Relaxed structures from a DFT study of N on C's site at the Si core of the basal 90° Shockley partial in SiC (P63mc)

They can include metastable forms and reference structures, such as a clean host or a free molecule. Learned potentials proposed many of the starting structures, and made any amorphous part.

The defect in the dipole's cell (C447NSi448, net moment 1 μB), relaxed in r2SCAN:
896
Lattice="19.5304 -20.1947 -1.4829 17.7455 20.1947 1.5496 0 0 12.3107" pbc="T T T"
C 7.012 -2.98 -0.084
Si 5.334 -2.254 -0.103
C 19.105 -17.97 -0.028
Si 20.903 -17.345 -0.031
C 20.985 -15.451 -0.008
C 15.688 -15.425 -0.007
Si 17.465 -14.801 -0.004
Si 22.778 -14.825 -0.003
C 17.499 -12.908 0.015
C 22.815 -12.92 0.022
Si 15.737 -12.277 0.018
Si 21.042 -12.285 0.021
Si 26.389 -12.311 0.045
C 10.429 -10.419 0.025
C 15.735 -10.398 0.034
C 21.052 -10.39 0.039
Si 13.963 -9.779 0.035
Si 19.272 -9.759 0.041
Si 24.62 -9.744 0.047
C 8.648 -7.954 0.005
Si 10.42 -7.358 0.038
C 31.814 -5.311 0.031
Si 6.935 -4.854 -0.033
Si 28.179 -4.565 0.04
C 33.741 -2.811 0.001
C 28.168 -2.585 0.015
Si 31.974 -2.147 -0.009
C 26.399 -10.393 0.05
C 13.94 -7.902 0.052
C 19.249 -7.863 0.059
C 24.616 -7.827 0.061
C 29.973 -7.819 0.052
Si 15.695 -7.259 0.06
Si 21.022 -7.229 0.063
Si 26.4 -7.171 0.062
C 10.412 -5.509 0.062
C 15.643 -5.376 0.083
C 20.966 -5.339 0.082
C 26.383 -5.25 0.074
Si 12.138 -4.819 0.084
Si 17.391 -4.727 0.087
Si 22.736 -4.691 0.086
C 12.083 -2.934 0.131
C 17.274 -2.835 0.108
C 22.615 -2.799 0.11
Si 15.479 -2.219 0.121
Si 20.788 -2.186 0.107
Si 26.21 -2.067 0.111
C 15.251 -0.333 0.148
C 20.564 -0.304 0.123
Si 18.763 0.322 0.119
Si 10.32 -2.407 0.156
C 25.807 -0.224 0.232
Si 13.425 0.279 0.195
Si 24.03 0.361 0.157
C 9.897 -0.574 0.451
C 8.309 -0.559 1.101
C 4.439 -2.876 1.448
Si 7.89 -2.392 1.441
C 2.934 -0.318 1.415
C 29.661 -0.166 1.369
Si 4.761 0.293 1.367
C 4.939 2.184 1.431
Si 6.779 2.769 1.438
Si 18.245 -17.332 1.512
C 23.658 -15.47 1.532
C 18.329 -15.441 1.531
Si 14.836 -14.776 1.537
Si 20.112 -14.811 1.534
Si 7.767 -7.352 1.538
C 7.78 -5.496 1.521
C 31.002 -2.75 1.541
Si 2.716 -2.214 1.453
Si 34.675 -2.185 1.534
Si 29.212 -2.034 1.519
C 34.89 -0.291 1.505
Si 36.69 0.332 1.509
Si 31.434 0.379 1.462
C 31.571 2.276 1.506
Si 33.36 2.883 1.52
C 6.821 4.678 1.494
C 28.188 4.855 1.536
Si 10.43 10.443 1.543
C 15.801 12.311 1.531
C 21.101 12.282 1.534
Si 17.585 12.931 1.528
Si 22.872 12.885 1.535
Si 12.242 12.98 1.53
C 17.646 14.824 1.508
C 22.909 14.762 1.511
Si 14.101 15.486 1.507
Si 19.437 15.451 1.502
C 19.558 17.349 1.471
Si 17.814 17.995 1.474
C 14.858 -12.894 1.554
C 20.151 -12.912 1.556
C 25.489 -12.943 1.576
Si 13.093 -12.272 1.557
Si 18.384 -12.282 1.558
Si 23.713 -12.292 1.567
C 13.088 -10.408 1.57
C 18.388 -10.394 1.576
C 23.725 -10.387 1.582
Si 11.313 -9.808 1.568
Si 16.613 -9.765 1.577
Si 21.943 -9.753 1.582
Si 27.292 -9.742 1.593
C 11.301 -7.947 1.577
C 16.587 -7.876 1.596
C 21.927 -7.849 1.599
C 27.296 -7.814 1.598
Si 13.053 -7.299 1.593
Si 18.351 -7.242 1.601
Si 23.707 -7.206 1.603
Si 29.08 -7.164 1.59
C 13.018 -5.425 1.619
C 18.293 -5.355 1.621
C 23.664 -5.309 1.62
C 29.093 -5.228 1.579
Si 9.542 -4.918 1.602
Si 14.751 -4.752 1.627
Si 20.052 -4.713 1.625
Si 30.925 -4.653 1.568
Si 25.444 -4.64 1.622
C 19.93 -2.821 1.645
Si 18.122 -2.201 1.648
C 10.509 2.086 1.647
C 15.936 2.202 1.646
C 21.247 2.229 1.634
C 26.449 2.381 1.607
Si 12.303 2.771 1.645
Si 17.699 2.837 1.634
Si 22.986 2.873 1.63
Si 28.159 3.021 1.554
C 12.236 4.674 1.602
C 17.614 4.726 1.606
C 22.921 4.758 1.603
Si 8.627 5.29 1.56
Si 14.02 5.333 1.601
Si 19.379 5.364 1.602
Si 24.662 5.427 1.592
Si 29.953 5.452 1.552
C 8.636 7.222 1.554
C 13.992 7.241 1.577
C 19.339 7.257 1.58
C 24.643 7.297 1.576
C 29.955 7.317 1.563
Si 12.204 7.867 1.569
Si 17.558 7.88 1.576
Si 22.868 7.892 1.577
Si 28.18 7.92 1.566
C 12.206 9.781 1.55
C 17.551 9.771 1.556
C 22.857 9.764 1.561
Si 15.777 10.408 1.551
Si 21.089 10.395 1.555
Si 26.397 10.378 1.566
C 9.557 -3.088 1.666
C 14.649 -2.86 1.658
C 25.347 -2.744 1.65
Si 12.866 -2.26 1.679
Si 23.482 -2.154 1.651
C 17.913 -0.316 1.661
C 23.204 -0.279 1.689
Si 16.102 0.309 1.677
Si 21.41 0.336 1.663
C 12.575 -0.377 1.761
Si 26.647 0.518 1.796
Si 10.704 0.186 1.891
Si 7.492 0.207 2.748
C 5.621 -0.36 2.877
Si 28.828 0.534 2.879
C 19.103 -17.969 3.049
Si 20.902 -17.345 3.046
Si 6.935 -4.854 3.045
C 7.012 -2.98 2.993
Si 5.334 -2.254 2.975
C 32.257 -0.26 3.011
Si 2.076 0.321 2.963
Si 34.047 0.347 3.041
C 7.685 2.106 2.968
C 2.242 2.213 2.985
C 29.017 2.394 3.041
Si 4.057 2.827 2.978
Si 5.931 5.335 3.034
C 14.978 14.842 3.049
C 20.291 14.806 3.046
Si 22.071 15.421 3.041
Si 16.781 15.465 3.043
C 16.9 17.363 3.019
C 20.984 -15.45 3.069
C 15.692 -15.424 3.071
Si 17.465 -14.801 3.074
Si 22.777 -14.825 3.075
C 17.5 -12.908 3.093
C 22.815 -12.92 3.1
Si 15.738 -12.276 3.096
Si 21.042 -12.285 3.099
Si 26.389 -12.311 3.123
C 10.428 -10.42 3.102
C 15.736 -10.397 3.112
C 21.052 -10.39 3.117
C 26.399 -10.393 3.128
Si 13.963 -9.78 3.113
Si 19.272 -9.759 3.118
Si 24.62 -9.744 3.125
C 8.648 -7.955 3.083
C 13.94 -7.902 3.13
C 19.249 -7.863 3.137
C 24.616 -7.827 3.139
C 29.973 -7.82 3.129
Si 10.42 -7.358 3.116
Si 15.695 -7.259 3.138
Si 21.022 -7.229 3.141
Si 26.4 -7.171 3.14
C 10.412 -5.51 3.139
C 31.814 -5.313 3.108
Si 28.181 -4.565 3.116
C 33.741 -2.81 3.078
C 28.174 -2.587 3.089
Si 31.974 -2.146 3.07
C 34.202 2.24 3.057
Si 9.544 2.694 3.138
Si 30.771 2.944 3.063
C 9.528 4.628 3.118
C 14.935 4.711 3.146
C 20.275 4.737 3.144
C 25.55 4.823 3.128
C 30.816 4.816 3.082
Si 11.32 5.299 3.132
Si 16.709 5.354 3.141
Si 22.031 5.379 3.139
Si 27.301 5.458 3.098
C 11.31 7.223 3.109
C 16.671 7.253 3.118
C 21.996 7.265 3.119
C 27.298 7.318 3.1
Si 9.531 7.869 3.094
Si 14.885 7.874 3.113
Si 20.22 7.882 3.116
Si 25.52 7.908 3.111
C 9.537 9.793 3.083
C 14.882 9.774 3.093
C 20.208 9.766 3.097
C 25.512 9.769 3.105
Si 13.105 10.42 3.087
Si 18.439 10.403 3.091
Si 23.738 10.383 3.098
C 13.127 12.332 3.071
C 18.459 12.299 3.071
C 23.74 12.256 3.079
Si 14.921 12.946 3.067
Si 20.235 12.917 3.069
C 15.643 -5.376 3.161
C 20.966 -5.339 3.159
C 26.385 -5.25 3.151
Si 12.138 -4.819 3.162
Si 17.39 -4.727 3.164
Si 22.736 -4.691 3.164
C 12.083 -2.935 3.208
C 17.274 -2.835 3.186
C 22.616 -2.799 3.187
Si 10.32 -2.407 3.233
Si 15.479 -2.219 3.198
Si 20.789 -2.187 3.185
Si 26.219 -2.066 3.19
C 15.251 -0.334 3.225
C 20.567 -0.304 3.2
Si 18.764 0.322 3.197
Si 24.043 0.363 3.235
C 13.244 2.172 3.197
C 18.603 2.215 3.175
C 23.872 2.257 3.169
Si 15.018 2.819 3.18
Si 20.356 2.85 3.169
Si 25.577 2.958 3.159
C 25.83 -0.218 3.313
Si 13.425 0.279 3.273
C 9.897 -0.574 3.529
C 8.309 -0.559 4.178
C 29.648 -0.19 4.443
Si 4.761 0.293 4.444
C 4.439 -2.876 4.526
Si 7.89 -2.392 4.519
Si 2.716 -2.214 4.53
C 2.933 -0.318 4.493
Si 31.423 0.383 4.538
C 4.939 2.184 4.509
Si 6.778 2.769 4.516
C 19.558 17.349 4.549
C 18.012 19.892 4.53
Si 18.246 -17.332 4.592
C 23.657 -15.47 4.61
C 18.33 -15.441 4.61
Si 14.835 -14.777 4.613
Si 20.112 -14.811 4.612
C 14.858 -12.895 4.631
C 20.152 -12.912 4.634
Si 13.093 -12.273 4.633
Si 18.384 -12.282 4.636
Si 23.713 -12.292 4.645
C 13.088 -10.408 4.648
Si 11.313 -9.81 4.645
Si 7.767 -7.352 4.616
C 7.78 -5.497 4.599
Si 30.926 -4.655 4.646
C 31.005 -2.756 4.619
Si 34.674 -2.185 4.612
Si 29.214 -2.041 4.597
C 34.888 -0.29 4.584
Si 36.688 0.333 4.588
C 31.59 2.276 4.591
Si 33.362 2.882 4.601
Si 28.166 3.015 4.613
C 6.82 4.678 4.572
C 28.183 4.865 4.625
Si 8.627 5.29 4.638
Si 29.951 5.45 4.627
C 8.636 7.222 4.632
C 29.956 7.318 4.641
Si 12.204 7.867 4.646
Si 28.181 7.917 4.644
C 12.207 9.781 4.628
C 17.551 9.771 4.634
C 22.858 9.763 4.639
Si 10.43 10.443 4.621
Si 15.777 10.408 4.628
Si 21.09 10.395 4.632
Si 26.397 10.377 4.643
C 15.801 12.31 4.609
C 21.101 12.282 4.612
Si 17.585 12.931 4.606
Si 22.872 12.885 4.613
Si 12.242 12.979 4.607
C 17.646 14.824 4.586
C 22.909 14.762 4.589
Si 14.101 15.487 4.585
Si 19.437 15.451 4.58
Si 17.814 17.995 4.553
C 25.489 -12.943 4.654
C 18.388 -10.394 4.654
C 23.725 -10.387 4.66
Si 16.614 -9.764 4.655
Si 21.942 -9.753 4.66
Si 27.292 -9.742 4.67
C 11.301 -7.948 4.655
C 16.587 -7.875 4.674
C 21.928 -7.849 4.677
C 27.296 -7.814 4.676
Si 13.053 -7.299 4.67
Si 18.351 -7.242 4.679
Si 23.707 -7.206 4.68
Si 29.08 -7.164 4.667
C 13.018 -5.426 4.696
C 18.293 -5.355 4.699
C 23.664 -5.308 4.697
C 29.094 -5.229 4.657
Si 9.542 -4.918 4.679
Si 14.751 -4.752 4.705
Si 20.052 -4.713 4.702
Si 25.445 -4.64 4.699
C 9.557 -3.088 4.743
C 14.649 -2.86 4.735
C 19.93 -2.821 4.722
C 25.349 -2.742 4.728
Si 18.122 -2.201 4.725
Si 23.484 -2.154 4.729
C 17.914 -0.316 4.738
Si 21.413 0.336 4.74
C 10.509 2.086 4.725
C 15.936 2.203 4.723
C 21.25 2.229 4.71
C 26.435 2.384 4.7
Si 12.303 2.771 4.723
Si 17.7 2.837 4.711
Si 22.991 2.872 4.707
C 12.236 4.674 4.68
C 17.614 4.726 4.684
C 22.923 4.758 4.68
Si 14.02 5.333 4.678
Si 19.379 5.364 4.679
Si 24.666 5.424 4.669
C 13.992 7.241 4.655
C 19.34 7.257 4.658
C 24.645 7.295 4.653
Si 17.559 7.88 4.654
Si 22.87 7.891 4.654
Si 12.866 -2.26 4.757
C 12.575 -0.377 4.839
C 23.209 -0.278 4.766
Si 16.102 0.309 4.754
Si 26.634 0.529 4.9
Si 10.704 0.186 4.968
Si 7.492 0.207 5.825
Si 28.824 0.538 5.944
C 5.621 -0.36 5.954
Si 2.076 0.321 6.041
C 7.685 2.106 6.045
C 19.102 -17.969 6.129
Si 20.901 -17.345 6.125
C 20.984 -15.45 6.148
C 15.691 -15.425 6.148
Si 6.935 -4.854 6.122
C 7.012 -2.98 6.071
Si 5.334 -2.254 6.052
Si 31.971 -2.147 6.147
C 32.247 -0.26 6.09
Si 34.041 0.348 6.119
C 2.241 2.213 6.063
C 34.207 2.24 6.138
C 29.011 2.393 6.134
Si 4.056 2.827 6.056
Si 30.768 2.94 6.137
Si 5.931 5.335 6.112
C 13.127 12.332 6.149
C 18.459 12.299 6.148
Si 14.921 12.946 6.145
Si 20.235 12.917 6.146
C 14.978 14.842 6.127
C 20.291 14.806 6.123
Si 22.071 15.421 6.119
Si 16.78 15.465 6.121
C 16.899 17.363 6.097
Si 17.464 -14.801 6.151
Si 22.777 -14.825 6.153
C 17.5 -12.908 6.171
C 22.815 -12.92 6.178
Si 15.738 -12.276 6.173
Si 21.042 -12.285 6.177
Si 26.389 -12.311 6.2
C 10.428 -10.421 6.182
C 15.736 -10.397 6.19
C 21.052 -10.39 6.195
C 26.399 -10.393 6.206
Si 13.963 -9.78 6.19
Si 19.272 -9.759 6.196
Si 24.62 -9.744 6.203
C 8.648 -7.955 6.161
C 13.94 -7.902 6.207
C 19.249 -7.863 6.214
C 24.616 -7.828 6.216
C 29.973 -7.82 6.207
Si 10.42 -7.358 6.193
Si 15.695 -7.259 6.216
Si 21.022 -7.229 6.218
Si 26.399 -7.172 6.218
C 10.412 -5.51 6.217
C 15.643 -5.376 6.239
C 20.966 -5.338 6.237
C 26.384 -5.251 6.229
C 31.814 -5.314 6.187
Si 12.138 -4.819 6.239
Si 17.39 -4.727 6.242
Si 22.736 -4.69 6.241
Si 28.18 -4.566 6.194
C 33.74 -2.81 6.156
C 28.171 -2.593 6.168
Si 9.544 2.694 6.216
Si 20.358 2.85 6.247
Si 25.572 2.96 6.239
C 9.528 4.628 6.195
C 14.935 4.711 6.223
C 20.276 4.737 6.222
C 25.549 4.825 6.209
C 30.815 4.815 6.159
Si 11.32 5.299 6.209
Si 16.709 5.354 6.218
Si 22.032 5.378 6.216
Si 27.302 5.46 6.174
C 11.31 7.223 6.187
C 16.671 7.253 6.196
C 21.997 7.265 6.196
C 27.297 7.321 6.181
Si 9.531 7.869 6.172
Si 14.885 7.874 6.19
Si 20.221 7.882 6.193
Si 25.521 7.908 6.19
C 9.537 9.793 6.16
C 14.882 9.774 6.17
C 20.208 9.766 6.175
C 25.512 9.769 6.183
Si 13.105 10.42 6.165
Si 18.439 10.403 6.169
Si 23.738 10.383 6.175
C 23.74 12.256 6.157
C 12.083 -2.935 6.286
C 17.274 -2.835 6.263
C 22.616 -2.798 6.264
Si 10.32 -2.408 6.311
Si 15.479 -2.219 6.276
Si 20.789 -2.186 6.262
Si 26.218 -2.067 6.27
C 15.251 -0.334 6.302
C 20.566 -0.303 6.276
Si 18.764 0.322 6.273
Si 24.036 0.364 6.318
C 13.244 2.172 6.274
C 18.604 2.215 6.253
C 23.867 2.258 6.252
Si 15.018 2.819 6.257
C 25.821 -0.22 6.401
Si 13.425 0.279 6.35
C 9.897 -0.574 6.607
C 8.309 -0.559 7.256
C 29.628 -0.187 7.527
Si 4.761 0.293 7.522
C 4.439 -2.876 7.604
Si 7.891 -2.392 7.597
Si 2.716 -2.214 7.608
C 2.934 -0.318 7.57
Si 31.411 0.383 7.616
C 4.939 2.184 7.586
Si 6.778 2.769 7.594
C 6.82 4.678 7.649
C 19.557 17.349 7.627
Si 17.814 17.996 7.63
C 18.01 19.892 7.608
Si 18.243 -17.333 7.671
C 23.658 -15.47 7.687
C 18.328 -15.441 7.688
Si 14.835 -14.777 7.689
Si 20.111 -14.812 7.69
C 14.858 -12.895 7.709
C 20.151 -12.913 7.712
C 25.489 -12.943 7.732
Si 13.093 -12.273 7.709
Si 18.384 -12.282 7.713
Si 23.713 -12.292 7.722
C 13.088 -10.408 7.726
C 18.388 -10.394 7.731
C 23.725 -10.387 7.738
Si 11.313 -9.809 7.722
Si 16.613 -9.765 7.733
Si 21.942 -9.753 7.738
Si 27.292 -9.742 7.748
C 11.301 -7.947 7.733
Si 7.767 -7.352 7.693
Si 13.053 -7.299 7.748
Si 29.079 -7.164 7.745
C 7.78 -5.497 7.676
C 29.093 -5.229 7.735
Si 30.925 -4.655 7.723
C 31.002 -2.755 7.696
Si 34.672 -2.185 7.689
Si 29.209 -2.041 7.675
C 34.884 -0.29 7.662
Si 36.686 0.333 7.666
C 31.587 2.275 7.671
Si 33.36 2.881 7.678
Si 28.165 3.012 7.693
C 28.182 4.862 7.706
Si 8.627 5.29 7.716
Si 24.666 5.425 7.747
Si 29.95 5.448 7.701
C 8.636 7.222 7.71
C 13.992 7.241 7.732
C 19.34 7.257 7.735
C 24.645 7.296 7.732
C 29.956 7.317 7.719
Si 12.204 7.867 7.724
Si 17.559 7.88 7.731
Si 22.87 7.891 7.732
Si 28.181 7.916 7.722
C 12.207 9.781 7.706
C 17.551 9.771 7.711
C 22.858 9.763 7.717
Si 10.43 10.443 7.699
Si 15.777 10.408 7.706
Si 21.09 10.395 7.71
Si 26.397 10.377 7.721
C 15.801 12.311 7.687
C 21.101 12.282 7.689
Si 17.585 12.932 7.684
Si 22.872 12.885 7.69
Si 12.242 12.978 7.685
C 17.646 14.824 7.663
C 22.909 14.762 7.667
Si 14.101 15.487 7.663
Si 19.437 15.451 7.657
C 16.587 -7.876 7.752
C 21.927 -7.849 7.754
C 27.296 -7.814 7.754
Si 18.351 -7.242 7.756
Si 23.706 -7.206 7.758
C 13.018 -5.425 7.774
C 18.293 -5.355 7.776
C 23.664 -5.309 7.775
Si 9.542 -4.918 7.757
Si 14.751 -4.752 7.782
Si 20.052 -4.713 7.78
Si 25.444 -4.64 7.777
C 9.557 -3.088 7.821
C 14.649 -2.86 7.813
C 19.93 -2.821 7.799
C 25.346 -2.744 7.806
Si 12.866 -2.26 7.834
Si 18.122 -2.201 7.803
Si 23.481 -2.154 7.806
C 17.913 -0.316 7.815
C 23.199 -0.278 7.844
Si 16.102 0.309 7.831
Si 21.407 0.336 7.817
C 10.509 2.086 7.803
C 15.936 2.203 7.8
C 21.249 2.229 7.791
C 26.432 2.385 7.783
Si 12.303 2.771 7.8
Si 17.7 2.837 7.788
Si 22.989 2.873 7.787
C 12.236 4.674 7.758
C 17.614 4.726 7.761
C 22.923 4.759 7.759
Si 14.02 5.333 7.756
Si 19.379 5.364 7.756
C 12.575 -0.377 7.916
Si 10.704 0.186 8.046
Si 26.618 0.529 7.985
Si 7.493 0.207 8.903
C 5.621 -0.36 9.032
Si 28.804 0.535 9.04
C 7.012 -2.98 9.148
Si 5.334 -2.254 9.13
Si 2.076 0.321 9.118
C 7.685 2.106 9.123
C 2.242 2.213 9.141
Si 4.057 2.827 9.133
C 19.104 -17.97 9.205
Si 20.903 -17.345 9.202
C 20.984 -15.451 9.225
C 15.687 -15.426 9.227
Si 17.464 -14.802 9.23
Si 22.777 -14.825 9.23
C 17.499 -12.909 9.249
C 8.648 -7.954 9.238
Si 6.935 -4.854 9.2
C 33.738 -2.809 9.234
C 28.17 -2.587 9.249
Si 31.969 -2.147 9.224
C 32.239 -0.26 9.168
Si 34.037 0.347 9.197
C 34.199 2.239 9.219
C 29.012 2.392 9.229
Si 30.767 2.942 9.21
C 30.814 4.815 9.237
Si 5.931 5.335 9.19
Si 9.531 7.869 9.249
C 9.537 9.793 9.238
C 14.882 9.774 9.248
Si 13.105 10.42 9.242
Si 18.439 10.403 9.247
C 13.127 12.332 9.227
C 18.459 12.299 9.226
C 23.74 12.256 9.234
Si 14.921 12.946 9.223
Si 20.235 12.917 9.224
C 14.977 14.842 9.204
C 20.291 14.806 9.201
Si 22.071 15.421 9.197
Si 16.78 15.466 9.199
C 16.898 17.364 9.175
C 22.815 -12.92 9.255
Si 15.736 -12.277 9.25
Si 21.042 -12.285 9.254
Si 26.389 -12.311 9.278
C 10.429 -10.419 9.259
C 15.735 -10.399 9.268
C 21.052 -10.39 9.272
C 26.399 -10.393 9.284
Si 13.963 -9.78 9.268
Si 19.272 -9.759 9.274
Si 24.62 -9.744 9.28
C 13.94 -7.902 9.285
C 19.249 -7.863 9.292
C 24.616 -7.827 9.294
C 29.973 -7.82 9.285
Si 10.42 -7.358 9.271
Si 15.695 -7.259 9.293
Si 21.022 -7.229 9.296
Si 26.4 -7.172 9.295
C 10.412 -5.509 9.294
C 15.643 -5.376 9.316
C 20.966 -5.339 9.314
C 26.383 -5.251 9.307
C 31.813 -5.312 9.265
Si 12.138 -4.819 9.317
Si 17.391 -4.727 9.319
Si 22.735 -4.691 9.319
Si 28.179 -4.565 9.273
C 17.274 -2.835 9.341
C 22.614 -2.799 9.342
Si 20.788 -2.186 9.34
Si 26.212 -2.066 9.347
C 18.602 2.215 9.331
C 23.869 2.258 9.335
Si 9.544 2.694 9.294
Si 15.018 2.819 9.335
Si 20.355 2.85 9.324
Si 25.573 2.963 9.318
C 9.528 4.628 9.273
C 14.935 4.711 9.301
C 20.275 4.737 9.299
C 25.549 4.826 9.29
Si 11.32 5.299 9.287
Si 16.709 5.354 9.296
Si 22.03 5.38 9.294
Si 27.302 5.455 9.252
C 11.31 7.223 9.265
C 16.671 7.253 9.273
C 21.996 7.266 9.274
C 27.299 7.316 9.263
Si 14.885 7.874 9.268
Si 20.22 7.882 9.271
Si 25.52 7.907 9.268
C 20.208 9.766 9.252
C 25.513 9.768 9.261
Si 23.738 10.383 9.253
C 12.083 -2.934 9.364
Si 10.32 -2.407 9.389
Si 15.479 -2.218 9.353
C 15.251 -0.333 9.38
C 20.563 -0.303 9.354
Si 13.425 0.279 9.428
Si 18.762 0.322 9.351
Si 24.025 0.363 9.395
C 13.244 2.172 9.352
C 25.801 -0.22 9.477
C 9.897 -0.574 9.684
C 8.309 -0.559 10.334
C 2.934 -0.318 10.648
C 29.628 -0.168 10.627
Si 4.761 0.293 10.599
Si 18.247 -17.333 10.747
C 4.439 -2.876 10.681
Si 7.891 -2.392 10.674
Si 2.716 -2.214 10.685
C 34.887 -0.291 10.737
Si 36.689 0.332 10.742
Si 31.415 0.378 10.702
C 4.939 2.184 10.664
Si 6.779 2.769 10.671
C 6.821 4.678 10.727
C 17.646 14.824 10.741
C 22.91 14.762 10.744
Si 14.1 15.487 10.74
Si 19.437 15.451 10.735
C 19.557 17.349 10.704
Si 17.814 17.995 10.708
C 18.011 19.892 10.684
C 23.658 -15.47 10.765
C 18.329 -15.441 10.765
Si 14.834 -14.781 10.768
Si 20.112 -14.811 10.768
C 14.853 -12.899 10.787
C 20.151 -12.913 10.789
C 25.489 -12.943 10.809
Si 13.091 -12.272 10.788
Si 18.384 -12.282 10.791
Si 23.713 -12.292 10.8
C 13.088 -10.408 10.803
C 18.388 -10.394 10.809
C 23.725 -10.387 10.815
Si 11.313 -9.808 10.8
Si 16.614 -9.765 10.81
Si 21.942 -9.753 10.815
Si 27.292 -9.742 10.826
C 11.302 -7.947 10.81
C 16.587 -7.876 10.829
C 21.927 -7.85 10.832
C 27.296 -7.814 10.831
Si 7.767 -7.352 10.771
Si 13.053 -7.298 10.826
Si 18.351 -7.242 10.834
Si 23.706 -7.207 10.836
Si 29.079 -7.164 10.823
C 7.78 -5.496 10.754
C 29.092 -5.227 10.813
Si 9.542 -4.918 10.835
Si 30.924 -4.653 10.801
C 30.999 -2.75 10.775
Si 34.674 -2.185 10.766
Si 29.206 -2.038 10.759
C 31.567 2.274 10.757
Si 33.358 2.882 10.76
Si 28.16 3.014 10.755
C 12.236 4.674 10.835
C 17.614 4.726 10.839
C 22.92 4.759 10.836
C 28.189 4.85 10.795
Si 8.627 5.29 10.793
Si 14.02 5.333 10.834
Si 19.379 5.364 10.834
Si 24.662 5.427 10.825
Si 29.952 5.451 10.775
C 8.636 7.222 10.787
C 13.992 7.241 10.81
C 19.339 7.257 10.813
C 24.643 7.297 10.81
C 29.955 7.316 10.797
Si 12.204 7.867 10.802
Si 17.558 7.88 10.809
Si 22.868 7.892 10.81
Si 28.18 7.919 10.8
C 12.206 9.781 10.784
C 17.551 9.771 10.789
C 22.857 9.764 10.794
Si 10.43 10.443 10.777
Si 15.777 10.408 10.784
Si 21.089 10.395 10.788
Si 26.397 10.378 10.799
C 15.801 12.311 10.764
C 21.101 12.282 10.767
Si 17.585 12.932 10.761
Si 22.872 12.885 10.768
Si 12.242 12.979 10.763
C 13.018 -5.425 10.852
C 18.293 -5.355 10.854
C 23.663 -5.309 10.852
Si 14.751 -4.752 10.86
Si 20.052 -4.713 10.857
Si 25.443 -4.641 10.854
C 9.557 -3.088 10.899
C 14.65 -2.86 10.891
C 19.93 -2.821 10.877
C 25.343 -2.746 10.882
Si 12.866 -2.26 10.912
Si 18.122 -2.201 10.881
Si 23.478 -2.154 10.884
C 17.913 -0.316 10.893
C 23.193 -0.28 10.922
Si 16.102 0.309 10.909
Si 21.405 0.336 10.896
C 10.509 2.086 10.88
C 15.936 2.203 10.878
C 21.245 2.229 10.867
C 26.447 2.388 10.871
Si 12.303 2.771 10.878
Si 17.699 2.837 10.866
Si 22.984 2.874 10.864
C 12.575 -0.377 10.994
Si 26.619 0.527 11.045
Si 10.704 0.186 11.123
Si 7.493 0.207 11.981
C 5.621 -0.36 12.11
Si 28.791 0.522 12.14
C 32.256 -0.262 12.243
Si 2.076 0.321 12.196
C 7.685 2.106 12.201
C 2.242 2.213 12.218
Si 4.057 2.827 12.211
Si 34.047 0.345 12.273
C 34.205 2.239 12.293
N 29.018 2.413 12.284
Si 30.778 2.947 12.291
C 30.801 4.804 12.315
Si 5.931 5.335 12.267
Si 27.295 5.464 12.329
C 11.31 7.223 12.342
C 27.296 7.322 12.337
Si 9.531 7.869 12.327
Si 14.884 7.874 12.346
Si 20.219 7.882 12.349
Si 25.518 7.91 12.345
C 9.537 9.793 12.316
C 14.882 9.774 12.326
C 20.208 9.766 12.33
C 25.512 9.77 12.339
Si 13.105 10.42 12.32
Si 18.439 10.403 12.324
Si 23.738 10.384 12.331
C 13.127 12.332 12.304
C 18.459 12.299 12.304
C 23.74 12.257 12.312
Si 14.921 12.946 12.3
Si 20.235 12.917 12.301
C 14.978 14.842 12.282
C 20.291 14.806 12.279
Si 22.071 15.421 12.274
Si 16.78 15.465 12.276
C 16.899 17.363 12.252
C 13.244 2.172 12.43
C 18.602 2.215 12.409
C 23.865 2.257 12.406
Si 9.544 2.694 12.371
Si 15.018 2.819 12.413
Si 20.355 2.85 12.403
Si 25.564 2.965 12.395
C 9.528 4.628 12.35
C 14.935 4.711 12.379
C 20.275 4.737 12.377
C 25.545 4.828 12.365
Si 11.32 5.299 12.365
Si 16.709 5.354 12.374
Si 22.029 5.38 12.372
C 16.671 7.253 12.351
C 21.996 7.266 12.352
C 18.012 19.892 13.762
